At the HSE06 level, LaScO2Se [Cmcm] (+2.4% uniaxial strain along [100]) shows a calculated energy band gap of 3.05 eV.
At the HSE06 level, Al$_{2}$PSb [P3m1] (cell parameters taken from Ga$_{2}$PSb) shows a calculated energy band gap of 0.95 eV.
According to MGGAC, KHg2PSe4 [I222] has a calculated energy band gap of 1.07 eV.
According to evGW0@r2SCAN, SnSi$_{4}$O$_{9}$ [C2] (4.5 GPa) has a calculated energy band gap of 5.48 eV.
According to HSE06, Al3SbO7 [R3m] (on the lattice of Al3PO7) has a calculated energy band gap of 3.71 eV.
At the rev-vdW-DF2 level, Te$_{2}$Se [P-3m1] shows a calculated energy band gap of 0.00 eV.
At the DD-PBE0 level, C$_{12}$H$_{10}$Cl$_{2}$HgN$_{2}$O$_{4}$ [P-1] (1 GPa) shows a calculated energy band gap of 4.62 eV.
According to vdW-DF2, WMoC [Pca2$_{1}$] (uniaxial strain ε = -1.6% along [001]) has a calculated energy band gap of 0.00 eV.
According to HSE06, RuCuP [F-43m] (cell parameters taken from RuPtP) has a calculated energy band gap of 0.00 eV.
At the HSE06 level, FeBaSeO6 [P312] shows a calculated energy band gap of 3.04 eV.
According to HSE06+D3, C$_{2}$F$_{4}$ [P2$_{1}$/c] (2 GPa) has a calculated energy band gap of 6.74 eV.
According to LDA, CaGeAs$_{2}$ [I-42d] (0.5 GPa) (remark: doubtful: the gap is so narrow that the bands may be crossed or inverted) has a calculated energy band gap of 0.10 eV.
According to OFR2, Sn5SiC4 [Cm] (at 4 GPa) has a calculated energy band gap of 0.00 eV.
At the GGA-PBEsol level, VO2 [Pa-3] (on the lattice of SnO2) shows a calculated energy band gap of 0.00 eV. When unstrained VO2 (phase not stated) is measured, the band gap is 0.61 eV (semiconducting phase, from analysis of transport data, electrical measurements).
According to r²SCAN, Ga3PAsSb [P3m1] (P3m1 order with 25% unlike pairs) has a calculated energy band gap of 0.00 eV.
According to HSE06@PBE, SnC [P6$_{3}$mc] (uniaxial strain ε = -0.8% along [11-20]) has a calculated energy band gap of 1.57 eV.